Relaxed structures from a DFT study of these cases:
- Si on N's site with added H near the interface of Si3N4 on the polar faces of GaN
- Si on N's site near the interface of Si3N4 on the polar faces of GaN

They can include metastable forms and reference structures, such as a clean host or a free molecule. Learned potentials proposed many of the starting structures, and made any amorphous part.

A periodic cell (Ga75H21N145Si51, charge -1), relaxed in r2SCAN:
292
Lattice="11.4786 0 0 -0.4415 11.4701 0 -0.2932 -0.2245 23.9293" pbc="T T T"
N 10.164 1.241 0.425
N 0.038 6.631 0.525
N 9.185 4.403 0.665
N 10.54 9.646 0.745
N 1.694 0.445 0.803
N 6.994 1.969 0.784
N 3.843 2.717 0.834
N 0.768 3.565 0.822
N 6.13 4.98 0.751
N 3.066 5.773 0.827
N 2.177 8.862 0.789
N 4.306 11.096 0.781
N 8.297 7.358 0.898
N 5.254 8.08 0.868
N 7.406 10.417 0.977
Ga 8.737 2.503 1.253
Ga 1.8 7.035 1.332
Ga 10.133 7.848 1.312
Ga 0.854 10.191 1.342
Ga 9.222 10.982 1.278
Ga 0.408 1.678 1.351
Ga 5.695 3.174 1.408
Ga 10.95 4.868 1.396
Ga 7.846 5.559 1.433
Ga 4.752 6.264 1.406
Ga 6.529 0.284 1.459
Ga 3.372 0.906 1.454
Ga 2.587 4.093 1.457
Ga 6.988 8.628 1.518
Ga 3.915 9.342 1.489
N 9.207 10.962 3.244
N 0.361 1.74 3.322
N 8.797 2.513 3.262
N 10.968 4.817 3.302
N 7.872 5.538 3.34
N 1.717 7.099 3.304
N 10.109 7.854 3.265
N 0.839 10.134 3.305
N 6.535 0.204 3.403
N 3.478 0.953 3.398
N 5.657 3.261 3.362
N 2.574 4.009 3.394
N 4.819 6.321 3.369
N 6.987 8.632 3.415
N 3.908 9.37 3.404
Ga -0.028 6.589 3.94
Ga 8.326 7.335 3.942
Ga 10.54 9.687 3.888
Ga 1.686 0.45 3.987
Ga 10.094 1.244 3.986
Ga 7.017 2.002 3.969
Ga 3.903 2.74 4.026
Ga 0.808 3.509 3.993
Ga 9.215 4.278 3.977
Ga 6.105 5.034 4.014
Ga 3.029 5.813 3.983
Ga 2.116 8.866 4.014
Ga 7.463 10.429 4
Ga 5.23 8.089 4.052
Ga 4.346 11.16 4.059
N -0.025 6.548 5.849
N 8.292 7.335 5.847
N 10.545 9.727 5.803
N 10.097 1.243 5.946
N 7.016 1.989 5.934
N 0.82 3.509 5.943
N 9.222 4.292 5.926
N 6.116 5.031 5.948
N 3.029 5.807 5.94
N 1.699 0.464 5.952
N 3.909 2.745 5.971
N 5.219 8.1 5.982
N 2.115 8.877 5.964
N 7.467 10.412 5.954
N 4.349 11.159 6
Ga 10.109 7.898 6.352
Ga 6.572 0.204 6.606
Ga 3.454 0.968 6.621
Ga 0.388 1.734 6.624
Ga 8.772 2.513 6.592
Ga 5.68 3.247 6.592
Ga 2.584 4.027 6.6
Ga 10.994 4.803 6.587
Ga 7.887 5.573 6.559
Ga 4.79 6.302 6.6
Ga 1.699 7.081 6.598
Ga 7.011 8.617 6.581
Ga 3.881 9.369 6.617
Ga 0.789 10.158 6.627
Ga 9.236 10.917 6.612
N 8.753 2.549 8.543
N 5.665 3.216 8.542
N 11.038 4.693 8.542
N 7.816 5.509 8.494
N 4.818 6.28 8.549
N 1.822 7.056 8.54
N 6.888 8.656 8.523
N 6.558 0.195 8.568
N 3.484 0.986 8.576
N 0.412 1.713 8.603
N 2.6 4.008 8.565
Si 10.124 7.955 8.556
N 3.85 9.37 8.556
N 0.876 10.236 8.601
N 9.199 11.031 8.572
Ga 9.218 4.348 9.136
Ga 5.172 8.096 9.149
Ga 10.081 1.306 9.203
Ga 7.007 1.979 9.187
Ga 3.918 2.748 9.221
Ga 6.114 4.98 9.167
Ga 3.07 5.78 9.21
Ga 0.098 6.452 9.216
Ga 8.131 7.302 9.193
Ga 2.092 8.858 9.231
Ga 7.469 10.391 9.188
Ga 4.329 11.138 9.172
Ga 1.764 0.482 9.298
Ga 0.866 3.474 9.254
Ga 10.599 9.927 9.431
N 9.204 4.355 11.072
N 6.142 4.975 11.125
N -0.004 6.583 11.149
N 8.28 7.36 11.123
N 5.232 8.053 11.094
N 4.285 11.094 11.119
N 10.069 1.267 11.154
N 7.001 1.962 11.164
N 3.908 2.758 11.184
N 3.028 5.794 11.162
N 2.132 8.835 11.204
N 7.448 10.398 11.171
N 1.748 0.443 11.301
N 0.843 3.513 11.261
N 10.574 9.821 11.461
Ga 6.49 0.152 11.711
Ga 8.776 2.581 11.709
Ga 10.97 4.842 11.702
Ga 4.811 6.253 11.719
Ga 10.097 7.904 11.676
Ga 6.98 8.607 11.74
Ga 5.678 3.216 11.787
Ga 7.862 5.61 11.765
Ga 3.92 9.284 11.757
Ga 3.519 0.973 11.866
Ga 0.36 1.707 11.875
Ga 2.612 4.051 11.932
Ga 1.706 7.043 11.86
Ga 9.123 11.035 11.928
Ga 0.946 10.12 12.069
H 0.198 1.519 13.414
N 6.106 -0.03 13.544
H 3.876 1.154 13.471
N 8.931 2.953 13.573
N 10.785 5.185 13.632
N 5.016 6.101 13.618
N 9.998 7.804 13.611
N 6.979 8.295 13.631
N 8.066 5.768 13.685
N 2.954 4.266 13.812
N 1.414 7.123 13.781
N 4.062 8.672 13.769
N 5.581 3.136 13.87
N 9.017 0.001 13.962
N 1.599 9.816 13.996
H 6.552 3.375 14.103
H -0.025 4.524 14.056
Si 9.14 4.569 14.119
Si 8.408 7.422 14.149
H 4.268 9.614 14.139
Si 5.498 7.607 14.215
Si -0.22 6.836 14.265
Si 4.563 4.643 14.361
Si 5.554 1.307 14.545
H 0.446 2.649 14.464
Si 2.395 8.329 14.51
H 9.318 10.97 14.501
Si 6.948 11.17 14.629
Si 8.812 1.714 14.73
N 0.555 3.378 15.176
N 7.225 1.367 15.28
Si 2.178 3.894 15.276
Si 0.903 10.59 15.274
N 1.518 0.799 15.515
N 10.676 10.631 15.692
N 9.195 4.309 15.786
N 4.643 0.432 15.908
N 10.086 1.824 15.925
N 3.37 2.723 15.856
N 5.697 7.635 15.929
N 8.48 7.866 15.862
N 6.585 10.167 15.939
N -0.384 6.787 16.023
N 4.714 4.82 16.095
Si 10.613 3.444 16.191
N 2.809 8.033 16.201
Si -0.107 0.796 16.285
Si 3.019 1.161 16.288
H 9.053 5.106 16.392
N 1.958 5.244 16.407
Si 7.044 8.581 16.444
Si 9.811 7.583 16.902
Si 4.383 7.919 16.924
N 1.297 10.029 16.92
Si 5.27 10.855 16.924
H 6.411 2.033 17.048
Si 4.542 3.328 16.982
Si 3.455 5.382 17.208
Si 0.505 5.748 17.155
Si -0.358 10.193 17.314
N 11.081 4.202 17.624
Si 2.518 9.161 17.618
N 4.256 9.568 17.554
N 5.697 2.341 17.716
H 6.816 6.038 17.837
N 2.593 1.339 17.935
N -0.143 0.312 18.012
N 10.311 8.909 17.953
N 9.402 6.43 18.093
N 4.073 6.682 18.114
N 6.863 0.111 18.178
N 3.502 3.989 18.202
N 7.095 8.758 18.159
H 2.042 0.601 18.346
H 8.748 2.131 18.648
N 0.612 6.739 18.594
Si 7.931 5.984 18.795
Si 2.673 2.721 18.936
Si 7.378 10.351 18.884
Si 5.922 1.264 19.15
N 9.643 2.198 19.127
Si 10.065 3.879 19.056
N 8.358 4.418 19.334
N 2.114 8.839 19.35
Si 10.364 0.679 19.425
Si 10.572 6.505 19.374
N 8.983 10.664 19.512
Si 6.507 8.117 19.723
Si 10.116 9.289 19.654
Si 4.283 6.266 19.832
Si 1.611 7.257 19.948
N 4.981 -0.072 19.953
N 1.296 3.018 19.959
N 3.81 2.293 20.125
N 10.931 4.971 20.079
N 5.433 4.891 20.165
N 7.503 6.851 20.249
N 2.571 5.848 20.276
N 9.906 7.762 20.322
N 4.901 7.914 20.281
N 6.643 9.747 20.32
N 6.402 2.465 20.365
Si 7.117 4.029 20.433
N 2.147 0.309 20.511
Si 1.128 4.644 20.61
N -0.023 9.881 20.611
Si 1.723 10.055 20.594
Si 3.78 0.733 20.797
Si 4.898 3.358 20.752
Si 4.786 9.732 20.807
N 10.994 0.928 21.135
Si 1.135 1.59 21.052
H -0.382 10.699 21.121
Si 8.7 7.364 21.469
H 0.174 8.227 21.524
N 0.712 7.361 21.562
N 3.145 9.871 21.684
Si 7.269 10.091 21.916
N 8.368 0.283 22.14
N 7.366 4.295 22.167
N 0.779 4.824 22.316
N 8.213 8.742 22.312
N 4.519 3.632 22.407
N 9.55 6.019 22.354
N 5.536 10.146 22.404
H 7.571 0.817 22.509
N 4.085 0.936 22.471
Si 9.807 1.26 22.497
N 1.684 2.3 22.528
N 10.127 3.033 22.502
H 5.501 6.115 22.551
Si -0.158 6.231 22.644
Si 8.973 4.389 22.825
Si 5.787 4.718 22.936
Si 3.432 2.403 23.045
Si 0.387 3.347 23.035
Si 4.058 10.828 22.965
H 1.962 8.636 23.698
H 10.172 9.406 23.654
H 7.945 7.285 23.817
H 4.98 7.905 23.777
H 6.888 10.12 23.925

A periodic cell (Ga75H21N145Si51, net moment 1 μB), relaxed in r2SCAN:
292
Lattice="11.4786 0 0 -0.4415 11.4701 0 -0.2932 -0.2245 23.9293" pbc="T T T"
H 7.199 10.345 0.004
N 10.155 1.231 0.434
N 0.027 6.623 0.532
N 9.177 4.395 0.669
N 1.682 0.432 0.822
N 6.986 1.962 0.79
N 3.833 2.709 0.834
N 0.759 3.557 0.825
N 6.12 4.974 0.751
N 3.055 5.766 0.837
N 2.162 8.856 0.802
N 10.53 9.635 0.762
N 4.297 11.09 0.782
N 8.289 7.351 0.907
N 5.244 8.076 0.869
N 7.403 10.412 0.99
Ga 8.73 2.494 1.247
Ga 1.789 7.027 1.333
Ga 10.124 7.836 1.319
Ga 9.219 10.974 1.292
Ga 0.398 1.672 1.352
Ga 5.685 3.167 1.402
Ga 10.942 4.86 1.395
Ga 7.836 5.549 1.43
Ga 4.744 6.257 1.399
Ga 0.838 10.18 1.359
Ga 6.519 0.276 1.454
Ga 3.364 0.898 1.452
Ga 2.578 4.082 1.454
Ga 6.978 8.622 1.516
Ga 3.904 9.337 1.485
N 0.35 1.73 3.329
N 8.789 2.499 3.265
N 10.96 4.807 3.307
N 7.861 5.525 3.342
N 1.706 7.09 3.314
N 10.095 7.838 3.284
N 0.814 10.121 3.332
N 9.205 10.942 3.271
N 6.524 0.195 3.403
N 3.465 0.942 3.401
N 5.646 3.251 3.36
N 2.565 3.998 3.395
N 4.81 6.313 3.367
N 6.975 8.624 3.419
N 3.894 9.363 3.404
Ga -0.034 6.573 3.938
Ga 8.304 7.322 3.931
Ga 10.524 9.659 3.919
Ga 1.675 0.442 3.986
Ga 10.085 1.233 3.988
Ga 7.007 1.994 3.96
Ga 3.893 2.729 4.021
Ga 0.8 3.498 3.989
Ga 9.206 4.264 3.969
Ga 6.091 5.021 4.005
Ga 3.023 5.801 3.972
Ga 5.213 8.082 4.043
Ga 2.107 8.858 4.014
Ga 7.449 10.424 3.998
Ga 4.335 11.153 4.055
N 7.007 1.984 5.931
N 0.814 3.495 5.944
N 9.215 4.28 5.925
N 6.102 5.021 5.945
N 3.023 5.796 5.935
N -0.032 6.533 5.864
N 8.265 7.319 5.85
N 10.52 9.663 5.876
N 1.683 0.446 5.959
N 10.09 1.224 5.954
N 3.898 2.735 5.971
N 5.202 8.095 5.977
N 2.106 8.872 5.968
N 7.456 10.409 5.956
N 4.339 11.154 5.999
Ga 10.069 7.814 6.324
Ga 7.868 5.548 6.544
Ga 6.559 0.204 6.602
Ga 3.442 0.96 6.618
Ga 0.38 1.723 6.625
Ga 8.762 2.499 6.586
Ga 5.668 3.236 6.586
Ga 2.578 4.017 6.596
Ga 10.989 4.778 6.58
Ga 4.782 6.295 6.591
Ga 1.71 7.074 6.586
Ga 6.982 8.623 6.562
Ga 3.872 9.369 6.612
Ga 0.785 10.146 6.635
Ga 9.218 10.909 6.623
N 8.75 2.55 8.539
N 5.664 3.225 8.538
N 11.034 4.719 8.538
N 7.834 5.536 8.486
N 4.823 6.285 8.542
N 1.844 7.064 8.53
N 6.865 8.681 8.508
N 6.549 0.206 8.565
N 3.47 0.983 8.574
N 0.402 1.717 8.605
N 2.596 4.01 8.561
Si 10.131 7.981 8.584
N 3.842 9.38 8.553
N 0.842 10.214 8.614
N 9.196 11.014 8.586
Ga 9.218 4.346 9.135
Ga 5.151 8.102 9.148
Ga 10.074 1.308 9.208
Ga 6.999 1.987 9.189
Ga 3.913 2.748 9.221
Ga 6.115 4.985 9.164
Ga 3.082 5.774 9.21
Ga 0.155 6.453 9.195
Ga 8.06 7.334 9.158
Ga 2.099 8.866 9.241
Ga 7.45 10.412 9.199
Ga 4.323 11.146 9.177
Ga 1.753 0.481 9.301
Ga 0.864 3.478 9.255
Ga 10.589 9.966 9.507
N 9.206 4.36 11.062
N 6.147 4.985 11.117
N -0.013 6.602 11.118
N 8.306 7.376 11.073
N 5.235 8.057 11.087
N 4.283 11.099 11.119
N 10.064 1.269 11.154
N 6.998 1.969 11.161
N 3.908 2.764 11.179
N 3.026 5.799 11.157
N 2.134 8.842 11.206
N 7.444 10.408 11.174
N 1.741 0.445 11.294
N 0.841 3.521 11.255
N 10.571 9.836 11.489
Ga 6.482 0.163 11.718
Ga 8.773 2.586 11.709
Ga 10.97 4.851 11.693
Ga 7.871 5.619 11.747
Ga 4.811 6.256 11.72
Ga 10.107 7.919 11.701
Ga 6.983 8.614 11.731
Ga 5.676 3.223 11.789
Ga 3.925 9.291 11.766
Ga 3.513 0.979 11.873
Ga 0.358 1.713 11.875
Ga 2.613 4.054 11.936
Ga 1.707 7.051 11.856
Ga 9.109 11.052 11.958
Ga 0.958 10.131 12.089
H 0.2 1.514 13.41
N 6.105 -0.013 13.549
H 3.829 1.145 13.464
N 8.934 2.957 13.567
N 10.791 5.191 13.617
N 5.017 6.102 13.614
N 9.999 7.806 13.614
N 6.982 8.287 13.612
N 8.075 5.774 13.66
N 2.953 4.273 13.809
N 1.412 7.128 13.77
N 4.064 8.678 13.763
N 5.58 3.138 13.869
N 9.02 0.003 13.962
H -0.021 4.527 14.044
N 1.597 9.82 13.996
H 6.551 3.38 14.101
Si 9.145 4.574 14.108
H 4.269 9.615 14.144
Si 8.407 7.423 14.151
Si 5.498 7.608 14.211
Si -0.217 6.836 14.27
Si 4.56 4.646 14.364
H 0.447 2.649 14.465
Si 2.395 8.331 14.51
H 9.32 10.975 14.51
Si 5.568 1.319 14.565
Si 6.949 11.178 14.634
Si 8.817 1.724 14.732
N 0.553 3.387 15.167
N 7.235 1.374 15.286
Si 2.176 3.898 15.276
Si 0.899 10.594 15.277
N 1.516 0.802 15.514
N 10.671 10.634 15.69
N 9.198 4.317 15.773
N 4.646 0.439 15.908
N 10.089 1.83 15.922
N 3.369 2.727 15.852
N 5.697 7.64 15.922
N 8.476 7.865 15.858
N 6.585 10.168 15.935
N -0.387 6.787 16.021
N 4.711 4.823 16.095
Si 10.613 3.451 16.188
N 2.808 8.033 16.194
Si -0.108 0.798 16.29
Si 3.018 1.166 16.287
H 9.046 5.107 16.387
N 1.955 5.248 16.403
Si 7.042 8.583 16.447
Si 9.807 7.582 16.904
Si 4.381 7.919 16.92
N 1.291 10.025 16.916
Si 5.268 10.856 16.927
Si 4.539 3.33 16.985
H 6.417 2.044 17.061
Si 3.45 5.384 17.209
Si 0.502 5.747 17.158
Si -0.363 10.192 17.313
N 4.252 9.568 17.548
N 11.078 4.203 17.623
Si 2.514 9.16 17.619
N 5.693 2.345 17.721
H 6.812 6.035 17.836
N 2.589 1.341 17.932
N -0.147 0.311 18.012
N 10.304 8.908 17.951
N 9.397 6.428 18.091
N 4.069 6.684 18.112
N 6.856 0.111 18.178
N 3.496 3.99 18.201
N 7.09 8.757 18.159
H 2.043 0.601 18.346
N 0.607 6.739 18.594
H 8.737 2.132 18.663
Si 7.926 5.981 18.795
Si 2.669 2.72 18.937
Si 7.373 10.35 18.886
N 9.64 2.197 19.126
Si 10.061 3.877 19.057
Si 5.914 1.262 19.154
N 8.354 4.415 19.335
N 2.11 8.838 19.348
Si 10.359 0.676 19.426
Si 10.567 6.503 19.375
N 8.978 10.662 19.511
Si 6.502 8.114 19.724
Si 10.11 9.287 19.654
Si 4.278 6.264 19.833
Si 1.606 7.256 19.949
N 4.976 -0.078 19.954
N 1.294 3.016 19.963
N 3.81 2.288 20.121
N 10.927 4.969 20.08
N 5.428 4.889 20.167
N 7.497 6.848 20.249
N 2.566 5.847 20.276
N 9.899 7.76 20.322
N 4.895 7.912 20.281
N 6.638 9.743 20.321
N 6.399 2.461 20.369
Si 7.112 4.027 20.433
N 2.142 0.306 20.509
Si 1.124 4.642 20.612
N -0.028 9.877 20.61
Si 1.717 10.052 20.593
Si 3.775 0.729 20.796
Si 4.894 3.355 20.754
Si 4.78 9.726 20.808
N 10.989 0.924 21.137
Si 1.129 1.586 21.052
H -0.387 10.694 21.122
Si 8.693 7.36 21.471
H 0.166 8.223 21.526
N 0.705 7.357 21.565
N 3.137 9.866 21.685
Si 7.261 10.084 21.918
N 8.362 0.277 22.142
N 7.359 4.292 22.169
N 0.773 4.819 22.32
N 8.205 8.735 22.32
N 4.511 3.628 22.409
N 9.543 6.014 22.358
N 5.53 10.14 22.408
H 7.561 0.815 22.495
N 4.078 0.931 22.472
Si 9.801 1.252 22.496
N 1.675 2.291 22.532
N 10.119 3.026 22.508
H 5.492 6.114 22.554
Si -0.166 6.226 22.644
Si 8.966 4.384 22.826
Si 5.779 4.715 22.933
Si 3.425 2.397 23.043
Si 0.379 3.341 23.035
Si 4.05 10.822 22.962
H 1.938 8.635 23.71
H 10.162 9.396 23.67
H 7.943 7.281 23.825
H 4.973 7.904 23.779

A periodic cell (Ga75H21N145Si51, charge +1), relaxed in r2SCAN:
292
Lattice="11.4786 0 0 -0.4415 11.4701 0 -0.2932 -0.2245 23.9293" pbc="T T T"
H 7.149 10.332 -0.001
N 10.155 1.24 0.425
N 0.032 6.624 0.529
N 9.181 4.401 0.671
N 10.529 9.639 0.745
N 1.683 0.438 0.821
N 6.986 1.969 0.796
N 3.837 2.711 0.837
N 0.762 3.559 0.826
N 6.125 4.979 0.755
N 3.061 5.765 0.847
N 2.167 8.854 0.792
N 4.297 11.093 0.782
N 8.287 7.354 0.901
N 5.248 8.076 0.872
N 7.391 10.412 0.977
Ga 8.731 2.502 1.238
Ga 0.396 1.676 1.343
Ga 1.791 7.027 1.326
Ga 10.125 7.836 1.296
Ga 0.842 10.181 1.332
Ga 9.207 10.98 1.254
Ga 6.516 0.282 1.449
Ga 3.366 0.901 1.446
Ga 5.685 3.174 1.402
Ga 10.947 4.864 1.392
Ga 7.84 5.554 1.431
Ga 4.75 6.259 1.4
Ga 2.58 4.08 1.453
Ga 6.981 8.623 1.517
Ga 3.907 9.337 1.478
N 9.19 10.96 3.233
N 0.349 1.732 3.329
N 8.786 2.511 3.262
N 10.964 4.811 3.307
N 7.867 5.539 3.349
N 1.708 7.084 3.31
N 10.099 7.84 3.263
N 0.82 10.118 3.311
N 6.518 0.203 3.401
N 3.461 0.943 3.403
N 5.645 3.26 3.366
N 2.567 3.995 3.398
N 4.817 6.315 3.374
N 6.981 8.628 3.424
N 3.897 9.361 3.401
Ga 10.51 9.675 3.849
Ga 7.006 2 3.949
Ga -0.036 6.581 3.933
Ga 8.32 7.334 3.93
Ga 1.67 0.437 3.963
Ga 10.077 1.24 3.967
Ga 3.895 2.728 4.019
Ga 0.801 3.501 3.981
Ga 9.21 4.273 3.962
Ga 6.102 5.027 4.007
Ga 3.028 5.798 3.962
Ga 5.219 8.085 4.04
Ga 2.109 8.849 3.991
Ga 7.447 10.435 3.979
Ga 4.332 11.151 4.044
N 10.485 9.71 5.78
N 10.075 1.241 5.944
N 7.002 1.99 5.927
N 0.814 3.494 5.946
N 9.221 4.292 5.922
N 3.037 5.784 5.931
N -0.041 6.545 5.863
N 8.288 7.347 5.864
N 7.443 10.428 5.946
N 1.666 0.427 5.965
N 3.9 2.721 5.978
N 6.126 5.029 5.957
N 5.211 8.1 5.983
N 2.102 8.853 5.957
N 4.329 11.146 5.995
Ga 10.075 7.878 6.32
Ga 7.895 5.575 6.537
Ga 6.991 8.641 6.545
Ga 0.741 10.106 6.53
Ga 6.543 0.215 6.586
Ga 3.428 0.943 6.6
Ga 0.365 1.722 6.597
Ga 8.752 2.519 6.57
Ga 5.67 3.244 6.58
Ga 2.583 4.008 6.587
Ga 10.993 4.789 6.57
Ga 4.793 6.295 6.584
Ga 1.715 7.047 6.579
Ga 3.864 9.362 6.6
Ga 9.203 10.929 6.588
N 8.727 2.593 8.53
N 5.67 3.253 8.539
N 11.049 4.727 8.54
N 7.948 5.66 8.49
N 4.862 6.283 8.536
N 1.883 6.986 8.528
Si 10.583 8.255 8.491
N 6.95 8.695 8.506
N 0.535 9.805 8.538
N 6.502 0.226 8.558
N 3.397 0.913 8.569
N 0.374 1.693 8.591
N 2.607 3.975 8.556
N 3.835 9.354 8.551
N 9.129 11.077 8.577
Ga 9.241 4.369 9.139
Ga 5.201 8.09 9.137
Ga 10.034 1.364 9.206
Ga 6.985 2.002 9.188
Ga 3.913 2.72 9.214
Ga 6.184 5.027 9.154
Ga 3.128 5.729 9.21
Ga 0.163 6.435 9.239
Ga 8.246 7.458 9.161
Ga 2.11 8.764 9.244
Ga 7.396 10.459 9.204
Ga 4.296 11.122 9.183
Ga 1.679 0.467 9.305
Ga 0.875 3.473 9.253
Ga 10.347 10.125 9.696
N 9.227 4.356 11.065
N 6.183 4.985 11.107
N 8.372 7.398 11.054
N 5.262 8.051 11.075
N 4.279 11.082 11.118
N 1.709 0.391 11.242
N 10.054 1.26 11.157
N 7.001 1.968 11.156
N 3.914 2.733 11.167
N 3.057 5.773 11.157
N 0.014 6.572 11.152
N 2.136 8.816 11.201
N 7.438 10.421 11.184
N 0.855 3.493 11.253
N 10.535 9.842 11.575
Ga 6.463 0.173 11.731
Ga 8.766 2.593 11.716
Ga 10.991 4.825 11.719
Ga 7.902 5.631 11.738
Ga 4.839 6.248 11.716
Ga 10.144 7.891 11.737
Ga 7.008 8.611 11.726
Ga 5.678 3.22 11.779
Ga 3.936 9.271 11.761
Ga 3.489 0.949 11.866
Ga 0.353 1.692 11.869
Ga 2.632 4.03 11.94
Ga 1.736 7.014 11.876
Ga 9.063 11.081 12.049
Ga 0.968 10.099 12.107
H 3.629 1.074 13.437
H 0.247 1.457 13.401
N 6.112 0.043 13.568
N 8.944 2.955 13.571
N 10.809 5.179 13.633
N 8.098 5.779 13.649
N 5.04 6.1 13.609
N 10.024 7.799 13.635
N 7.003 8.283 13.602
N 2.965 4.276 13.808
N 1.433 7.118 13.78
N 4.078 8.678 13.754
N 5.587 3.135 13.872
N 9.028 0.007 13.992
N 1.599 9.811 13.992
H 6.562 3.389 14.082
H -0.009 4.512 14.069
Si 9.159 4.575 14.114
H 4.279 9.615 14.138
Si 8.426 7.423 14.162
Si 5.516 7.608 14.21
Si -0.195 6.824 14.289
Si 4.57 4.653 14.369
H 0.472 2.634 14.484
Si 2.41 8.326 14.515
Si 5.625 1.357 14.627
H 9.33 10.979 14.55
Si 6.953 11.191 14.654
Si 8.839 1.74 14.757
N 0.57 3.384 15.172
N 7.266 1.388 15.327
Si 2.192 3.901 15.281
Si 0.909 10.593 15.277
N 1.533 0.8 15.517
N 10.681 10.64 15.688
N 9.208 4.312 15.777
N 4.669 0.458 15.919
N 10.114 1.833 15.929
N 3.389 2.732 15.85
N 5.709 7.647 15.917
N 8.487 7.866 15.863
N 6.592 10.171 15.939
N -0.374 6.784 16.031
N 4.721 4.832 16.096
Si 10.632 3.454 16.198
N 2.823 8.035 16.193
Si -0.087 0.799 16.301
Si 3.033 1.173 16.29
H 9.046 5.095 16.399
N 1.965 5.253 16.403
Si 7.053 8.586 16.454
Si 9.817 7.58 16.912
Si 4.395 7.923 16.922
N 1.298 10.017 16.91
Si 5.279 10.861 16.942
Si 4.552 3.34 16.995
H 6.447 2.071 17.09
Si 3.459 5.393 17.212
Si 0.515 5.748 17.169
Si -0.355 10.189 17.314
N 4.259 9.573 17.546
N 11.093 4.206 17.63
Si 2.523 9.161 17.623
N 5.707 2.361 17.734
H 6.823 6.036 17.839
N 2.597 1.349 17.932
N -0.132 0.309 18.016
N 10.311 8.909 17.952
N 9.407 6.426 18.095
N 4.081 6.691 18.114
N 6.863 0.116 18.184
N 3.502 3.998 18.202
N 7.096 8.763 18.162
H 2.055 0.607 18.348
N 0.617 6.744 18.599
H 8.74 2.136 18.68
Si 7.935 5.982 18.801
Si 2.679 2.726 18.941
Si 7.381 10.356 18.893
N 9.653 2.199 19.122
Si 10.071 3.88 19.066
Si 5.918 1.268 19.166
N 8.364 4.417 19.342
N 2.118 8.843 19.349
Si 10.369 0.679 19.428
Si 10.577 6.505 19.381
N 8.988 10.666 19.51
Si 6.51 8.118 19.729
Si 10.118 9.29 19.657
Si 4.289 6.268 19.838
N 4.984 -0.077 19.957
N 1.307 3.021 19.966
Si 1.617 7.261 19.954
N 3.827 2.288 20.115
N 10.939 4.972 20.084
N 5.437 4.891 20.171
N 2.577 5.852 20.279
N 7.505 6.852 20.252
N 9.907 7.763 20.324
N 4.903 7.916 20.284
N 6.647 9.747 20.325
N 6.411 2.463 20.38
Si 7.121 4.03 20.44
N 2.149 0.312 20.508
Si 1.138 4.646 20.616
N -0.021 9.881 20.612
Si 1.725 10.057 20.595
Si 3.782 0.732 20.798
Si 4.904 3.358 20.759
Si 4.787 9.728 20.812
N 10.997 0.929 21.136
Si 1.137 1.59 21.054
H -0.379 10.697 21.125
Si 8.701 7.365 21.473
H 0.175 8.228 21.527
N 0.714 7.362 21.566
N 3.143 9.869 21.686
Si 7.27 10.09 21.922
N 8.367 0.284 22.136
N 7.364 4.3 22.174
N 0.785 4.824 22.322
N 8.215 8.742 22.322
N 4.515 3.633 22.412
N 9.551 6.02 22.359
N 5.536 10.144 22.411
H 7.562 0.828 22.471
N 4.083 0.936 22.473
Si 9.805 1.262 22.488
N 1.681 2.295 22.534
N 10.125 3.034 22.506
H 5.493 6.12 22.559
Si -0.158 6.229 22.64
Si 8.971 4.392 22.826
Si 5.784 4.722 22.935
Si 3.429 2.401 23.045
Si 0.385 3.346 23.034
Si 4.054 10.825 22.961
H 1.95 8.626 23.7
H 10.16 9.395 23.653
H 7.931 7.282 23.82
H 4.979 7.901 23.781
